We ran r²SCAN on Cd2Sn2AsP3 (C2) and found that its density is 4.99 g/cm³, its energy above competing phases is 2 meV/atom and its cohesive energy is 2.89 eV/atom.
We ran r²SCAN+rVV10 on HgCd4O5 (I4/m, no. 87) and found that its density is 9.23 g/cm³, its energy above competing phases is 35 meV/atom, its cohesive energy is 3.14 eV/atom and its states at Fermi level is 0.07 per eV per atom.
When Pr3Nd2Te6 (C2/m, no. 12) is calculated with rev-vdW-DF2, the density is 6.56 g/cm³, the energy above competing phases is 0 meV/atom and the states at Fermi level is 0.46 per eV per atom.
We ran r²SCAN on Mo4N3 (I4/mmm, no. 139) and found that its density is 9.18 g/cm³, its energy above competing phases is 221 meV/atom, its cohesive energy is 5.52 eV/atom and its states at Fermi level is 0.65 per eV per atom.
We ran r²SCAN+rVV10 on Sr2Al6O11 (Pnnm) and found that its density is 3.82 g/cm³, its energy above competing phases is -7 meV/atom and its cohesive energy is 6.41 eV/atom.
When AgAlSnSe4 (I-4, no. 82) is calculated with r²SCAN, the density is 4.92 g/cm³, the energy above competing phases is 4 meV/atom and the cohesive energy is 3.43 eV/atom.
As measured, AlN (P63mc) has a density of 3.3 g/cm³ (ceramic, 99% purity) and a cohesive energy of 5.76 eV per atom (heats of formation). We ran r²SCAN on wurtzite AlN (P63mc) and found that its density is 3.27 g/cm³, its energy above competing phases is -1623 meV/atom and its cohesive energy is 5.82 eV/atom.
We ran r²SCAN on La2Pt4Cu3 (Cmce, no. 64) and found that its density is 12.81 g/cm³, its energy above competing phases is 74 meV/atom, its cohesive energy is 5.43 eV/atom and its states at Fermi level is 0.36 per eV per atom.
When CaAu6Bi2 (P3m1) is calculated with r²SCAN+rVV10, the density is 14.39 g/cm³, the energy above competing phases is 15 meV/atom, the cohesive energy is 3.62 eV/atom and the states at Fermi level is 0.29 per eV per atom.
We ran r²SCAN on ZrCuSiAs-type LaZnAsO (P4/nmm) and found that its density is 6.43 g/cm³, its energy above competing phases is -130 meV/atom and its cohesive energy is 4.86 eV/atom.
When Ba5YO6 (C2/m) is calculated with r²SCAN+rVV10, the density is 6.24 g/cm³, the energy above competing phases is 20 meV/atom, the cohesive energy is 5.63 eV/atom and the states at Fermi level is 0.16 per eV per atom.
We ran r²SCAN+rVV10 on CdPb2As2 (R-3m, no. 166) and found that its density is 8.51 g/cm³, its energy above competing phases is 57 meV/atom, its cohesive energy is 2.81 eV/atom and its states at Fermi level is 0.27 per eV per atom.